First-principles data

When an O atom (bonded to 3 Ga; 3.47 Å from the defect) at an O vacancy holding one H (charge +1; as H on metal; the missing O was bonded to 3 Ga; nearest metals Ga at 1.7 Å, Ga at 2.7 Å, Ga at 2.8 Å, Ga at 3.1 Å and Ga at 3.4 Å) in amorphous GaZnO_x (Ga/Zn = 5/1) is calculated with HSE06 on r2SCAN geometries (remark: such values missed their lab check; a learned potential made the glass), the quadrupole coupling C_Q of ¹⁷O is 4.99 MHz. We ran r2SCAN with semicore states on an O atom (bonded to 2 Ga and 1 Zn at 1.85 to 1.97 Å) in amorphous Ga-Zn oxide (Ga:Zn = 2:1) (defect-free, quenched sample 5) (remark: such values missed their lab check; a learned potential made the glass) and found that its quadrupole coupling C_Q of ¹⁷O is 5.25 MHz. We ran r2SCAN with semicore states on an O atom (bonded to 2 In and 1 Ga at 1.81 to 2.16 Å) in amorphous In-Ga-Zn-O (In:Ga:Zn = 3:2:1) (sample 3, generated by quenching, no defect introduced) (remark: such values missed their lab check; a learned potential made the glass) and found that its quadrupole coupling C_Q of ¹⁷O is 5.34 MHz. We ran HSE06 on r2SCAN geometries on an O atom (bonded to 3 In and 1 Zn; to 4 In without the defect; 3.77 Å from the defect) at an O vacancy (charge +2; the missing O was bonded to 3 In and 1 Ga; nearest metals In at 2.4 Å, In at 2.4 Å, In at 2.5 Å, Ga at 2.6 Å and Ga at 2.6 Å) in amorphous In-Ga-Zn-O (In:Ga:Zn = 2:3:1) (remark: such values missed their lab check; a learned potential made the glass; includes a lasting rearrangement of the glass) and found that its quadrupole coupling C_Q of ¹⁷O is 3.53 MHz. We ran LAK on r2SCAN geometries on an O atom (of a hydroxyl; neighbours Ga at 1.87 Å (which has 5 O), Ga at 1.98 Å (5 O); H at 0.964 Å; 0.96 Å from the defect) at interstitial H (charge +1; as a hydroxyl; nearest metals Ga at 2.5 Å, Ga at 2.5 Å, Ga at 2.8 Å, Ga at 2.8 Å and In at 3.0 Å) in amorphous In-Ga-Zn-O (In:Ga:Zn = 1:4:1) (remark: such values missed their lab check; a learned potential made the glass) and found that its quadrupole coupling C_Q of ¹⁷O is -7.10 MHz and its field-gradient asymmetry η is 0.40.